Simulation summary

r²SCAN run on Ti₂AlN (P6₃/mmc, #194), palladium diffusing by the vacancy mechanism, replacing aluminum, with an aluminum-site vacancy as its partner finished: magnetic moment of Pd (at the transition state) = 0 μB, relaxation volume (at the transition state) = 2.5 Å³, shortest Pd-Ti distance (at the transition state) = 2.81 Å, shortest Pd-Al distance (at the transition state) = 2.81 Å
r²SCAN run on V2AlC (P63/mmc), Pd on C's site finished: magnetic moment of Pd = 0 μB, relaxation volume = 20.3 Å³, shortest Pd-V distance = 2.23 Å, shortest Pd-Al distance = 2.70 Å